DFT results

Task: estimate the r²SCAN+rVV10 result for the BaMn2Bi2(101) surface [I4/mmm] (half a layer of Ba termination above Mn).
Answer: theoretical surface band gap 0.42 eV

Q: What does r²SCAN+rVV10 give for the Rb3BP2(110) surface [C2/c] (RbP termination above Rb)?
A: The theoretical surface band gap is 1.67 eV.

Task: estimate the r2SCAN result for the (10-10) surface of YAlCO [P63mc] (ending in half a plane of Al2O2 over YC).
Answer: theoretical surface band gap 1.67 eV

Q: What does r²SCAN+rVV10 give for the K3SmAs2S8(010) surface [C2/c] (K2S2 (out of K3S2) termination above 2 As) (remark: 4f levels left out)?
A: The theoretical surface band gap is 2.00 eV.

Q: What does r²SCAN+U give for the cobalt(II) metaphosphate(100) surface [C2/c] (O (out of PO) termination above half a layer of Co, O, P (out of PO) and O)?
A: The theoretical surface band gap is 3.16 eV.

Q: What does r²SCAN+rVV10 give for the C13H14Cl2N2Pb(10-1) surface [P2_1/m] (Pb termination above 2 H)?
A: The theoretical surface band gap is 2.69 eV.

Task: estimate the r2SCAN result for the CaAgF3(100) surface [Pnma] (2 F termination above AgF).
Answer: theoretical surface band gap 2.55 eV

Q: What does r2SCAN give for the trilithium tantalate(11-1) surface [P2/c] (Li2O termination above LiO, 2 O, LiTa, 2 O, Ta and LiO)?
A: The theoretical surface band gap is 4.93 eV.

Task: estimate the r2SCAN result for the (101) surface plane of rubidium ruthenate(VI) [Pnma] (2 O termination above Rb).
Answer: theoretical surface band gap 0.57 eV

Q: What does r2SCAN give for the ZnBe3Se4(100) surface [P-43m] (half a layer of Be termination above 2 Se)?
A: The theoretical surface band gap is 2.75 eV.

Q: What does r²SCAN+rVV10 give for the CaZn2Sb2(0001) surface [P-3m1] (Zn termination above Sb)?
A: The theoretical surface band gap is 0.15 eV.

Q: What does r²SCAN+rVV10 give for the BaCuScTe3(001) surface [Cmcm] (half a layer of BaCuTe termination above Te)?
A: The theoretical surface band gap is 0.42 eV.

Q: What does r2SCAN give for the (001) surface of AgP2 [P21/c] (ending in P over Ag)?
A: The theoretical surface band gap is 0.19 eV.

Q: What does r2SCAN give for the sodium tetrahydridogallate(100) surface [Cmcm] (H termination above NaGaH2)?
A: The theoretical surface band gap is 5.33 eV.

Q: What does r2SCAN give for the Hf2(CN2)N2(0001) surface [P-3m1] (N termination above Hf)?
A: The theoretical surface band gap is 2.80 eV.

Q: What does r2SCAN give for the T′-neodymium copper oxide(103) surface [I4/mmm] (half a layer of O termination above O and Nd) (remark: 4f levels left out)?
A: The theoretical surface band gap is 0.08 eV.